compound & symmetry & case & method & remark & result \\
\hline
GaMnRh$_2$ & Fm-3m & (110) surface, 10.6 Å thick film & HISS & - & net magnetic moment 1.26 μB/atom \\
Co3NiAl3 & R3m & - & PET-OMat-S (machine-learned potential) & - & bulk modulus 139 GPa \\
Al$_2$Ru & I4/mmm & - & r2SCAN meta-GGA & - & volume 13.7 Å³/atom \\
ilmenite nickel titanate & R-3 & germanium atom occupying a nickel lattice site (GeNi), 1/8 substitution & PBEsol+DMFT & not the ground state & largest lasting moment of a d shell in the paramagnet 1.865 μB; largest instantaneous moment of a d shell 1.906 μB \\
KCN (potassium cyanide) & Pmmn & oxygen atom occupying a nitrogen lattice site (ON), 1/8 substitution & GGA-PBEsol & - & net spin moment of the cell 1 μB; largest spin moment on one atom 0.172 μB \\
Ga$_2$Ru$_2$V$_3$ & R-3m & (10-11) surface, 3.6 Å thick film & PET-OMAD-S (machine-learned potential) & - & surface energy 2.63 J/m2 \\
In$_4$Pd$_3$Pt & R3 & neutral palladium self-interstitial (Pd$_\text{i}$), cell size N$_{atoms}$ = 32 & mTASK & - & density of states within about 0.4 eV of the Fermi level 0.259 states/eV per atom \\
Co$_2$Hf$_3$Rh & Cmmm & - & r2SCAN meta-GGA & - & formation energy -0.48 eV/atom \\
Y$_2$C (diyttrium carbide) & P-3m1 & (11-20) surface, 3.5 Å thick film & HSE06 hybrid DFT & doubtful: it includes the strain energy of another functional's geometry & surface energy 1.00 J/m2 \\
Co4Pt6Ni2Cu3Au & P1 & - & HSE06 hybrid DFT & - & density of states within about 0.4 eV of the Fermi level 0.299 states/eV per atom; spin polarisation near the Fermi level -19.32 %; largest spin moment on one atom 2.271 μB \\
S$_4$Se$_2$Ti$_3$ & P3m1 & neutral sulfur vacancy (VS) (site 4 of 4), 36-atom supercell, elemental reference states & HSE06+D3(BJ) & doubtful: it includes the strain energy of another functional's geometry & formation energy 3.64 eV \\
CuO$_7$P$_2$Zn & C2/c & - & r2SCAN meta-GGA & - & formation energy -2.04 eV/atom \\
AlY$_2$Zn & Fm-3m & (110) surface, 7.5 Å thick film & GGA-PBEsol & doubtful & density of states within about 0.2 eV of the Fermi level 0.765 states/eV per atom \\
GaMg$_{14}$Sn & P4/mmm & neutral oxygen in an interstitial position (O$_\text{i}$), 32-atom supercell, elemental reference states & r2SCAN meta-GGA & - & formation energy -4.22 eV \\
GeSiO4 & P-421m & (001) surface, 11.2 Å film & GGA-PBEsol & - & surface energy 2.58 J/m2 \\
Fe$_8$GaSc$_3$ & R3m & - & r2SCAN meta-GGA & - & density of states within about 0.4 eV of the Fermi level 0.687 states/eV per atom; spin polarisation near the Fermi level -25.04 %; largest spin moment on one atom 2.222 μB \\